DFT results

Crystal  Space group  Method  Magnetization M [μB/atom]
V-Cr-Rh compound VCrRh6  P4/mmm, tetragonal  DFT (r2SCAN)  0.0